Simulation summary

Within r2SCAN+rVV10, P substituting for Si at the coincidence interface of Pnma NiSi(010) with two sheets of graphene (substituting for Si 1.4 Å from the interface plane, one solute atom per 1.13 nm², matched at 4:21 surface cells, rotated by 12.6°, graphene strained by 2.4% and 1%) (remark: not checked against measurements; an idealized interface, with no sites tried inside the graphene) is found to have a solute binding energy relative to a substitutional site in bulk NiSi, negative if bound of -0.51 eV.
Within DFT-r2SCAN, Cu substituting for Ni at the coincidence interface of Pnma NiSi(010) with Ta-terminated WC-type TaN(0001) (solute replacing the most open Ni atom, one per 1.42 nm², 5:19 surface-cell coincidence, 7.4° rotation, strain on TaN 3.5% and -3%) (remark: not checked against measurements; an idealized interface, with no sites tried inside the TaN) is found to have a solute binding energy relative to a substitutional site in bulk NiSi, negative if bound of -0.70 eV.
zinc substituted for silicon at the (011) twin boundary in MnP-structured NiSi (A = 0.66 nm² per solute) was studied in DFT-PBEsol (remark: not checked against measurements), where its lowest segregation energy, referenced to a substitutional site in bulk NiSi (negative values favour segregation) equals 0.09 eV.